DFT results

rev-vdW-DF2 predicts that (CH3)3CNH2 adsorbed on Ir(111) precovered with 1.9 (MeCp) per nm² (1.61 nm² cell) has a minimum adsorbate–surface N–Ir distance of 2.19 Å, a maximum C–C bond distance in the adsorbate of 1.54 Å and a C-N bond length of the adsorbed species of 1.51 Å.

DD-PBE0 on HSE06 geometries predicts that Ni on Si's site in 3C-SiC (F-43m) (3C polytype, charge +1, spin 1/2, about C3v symmetry, nucleus: C with 4 Si at 1.88 to 1.89 Å, 4.72 Å from the atom with the most spin, mean of 3 alike) has a ¹³C Fermi contact term a of 8.93 MHz, a ¹³C anisotropic hyperfine parameter b (A∥ = a + 2b) of 2.72 MHz and a ∫(ρ↑ − ρ↓) dV over the atom's Voronoi cell of 0.024 electrons.

PBE0-D3(BJ)/SMD//B3LYP-D4 with no outer waters gives the formation of [Mo(H$_3$SiO$_4$)(H$_2$O)$_5$]²⁺ from [Mo(H$_2$O)$_6$]³⁺ and H$_3$SiO$_4$⁻ in aqueous solution with release of H$_2$O (ligand, in any protonation state: silicate) (remark: the same calculation in ωB97M-V/SMD missed its lab check; the method's mean absolute error on like measurements is 10.0 log units) a log10 of the association constant at 25 °C of 19.8.

HSE06 gives a defect pair of substitutional zinc on the tin site and substitutional zinc on the tin site (Zn$_{Sn}$–Zn$_{Sn}$) in rutile SnO$_2$ (charge -3, spin 1/2, about Cs symmetry, nucleus: Zn with 6 O at 2.05 to 2.21 Å, part of the defect, 2.21 Å from the atom with the most spin) (remark: the isotropic part lacks core polarization) a ⁶⁷Zn isotropic hyperfine interaction A$_{iso}$ of -7.74 MHz and an axial hyperfine parameter b(⁶⁷Zn) (where A∥ = a + 2b) of -0.32 MHz.

r2SCAN molecular dynamics predicts that a PKA on the O sublattice of HfO$_2$ (monoclinic baddeleyite, a < b < c, β = 99°, bonded to 4 Hf, 192-atom supercell at 0 K, recoil about 3° off a bond axis, pointing away from that neighbour, 43° from pointing at a bonded neighbour, 129° from the c axis, impact parameter 0.9 Å to the O atom 3.7 Å ahead, single trajectory at 35.7 eV recoil energy) has a PKA displacement magnitude Δr(t = 27.46 fs) of 4.52 Å, a PKA displacement magnitude Δr(t = 42.23 fs) of 5.15 Å, a PKA displacement magnitude Δr(t = 62.63 fs) of 4.77 Å, a PKA displacement magnitude Δr(t = 93.58 fs) of 4.99 Å, a PKA displacement magnitude Δr(t = 140.97 fs) of 4.58 Å and a PKA displacement magnitude Δr(t = 208.14 fs) of 5.32 Å.

HSE06 ΔSCF on r2SCAN+rVV10 geometries gives a Ta atom (in C8H24N4Ta; bonded to 4 N, and to Ge of the surface) of reacted Ta(NMe2)5 (split into C8H24N4Ta (on Ge) and C2H6N (on Ge)) on clean Ge(100)-p(2×2) with buckled dimers (adsorbate coverage of 0.78 per nm²) (remark: not checked against measurements; other products may be lower; less sure, as electrons probably drifted into a level that the hole pulls down; less sure for a transition metal in a compound) a Ta 4f7/2 core-level binding-energy shift relative to Ta with 5 N neighbours in gaseous PDMAT of -0.09 eV.

HSE06-D3(BJ)//r2SCAN+rVV10 with a ωB97M-V cluster correction gives the etch step (*N)SiCl3 + HCl(g) → *NH + SiCl4(g) (HCl breaking the last Si-N back bond; once the site has reacted with 2 HCl) on β-Si$_3$N$_4$(0001) (Cl: 6.0 nm⁻², NH: 6.0 nm⁻²) (computational cell spanning 1.50 nm² in the surface plane) (remark: r2SCAN+rVV10 missed its lab check on barriers; includes the strain of a crowded layer) an intrinsic activation barrier (referenced to the adsorbed reactants) of 1.49 eV, a saddle-point energy relative to the separated-reactant asymptote of 1.32 eV, a reverse activation barrier with respect to the adsorbed final state of 2.72 eV and an overall E$_a$ (max. rise from any state to a later one, incl. desorption) of 1.49 eV.

LDA predicts that hexagonal wurtzite Al$_{0.75}$Sc$_{0.25}$N with a cation-site Be fraction of 8.33% and an anion-site O fraction of 8.33% (fully relaxed, one Al$_{32}$Sc$_{12}$Be$_4$N$_{44}$O$_4$ SQS, lowest unconstrained polarization switching pathway found for 48 f.u.) (remark: not checked against measurements) has a ferroelectric switching barrier of 61.2 meV per formula unit.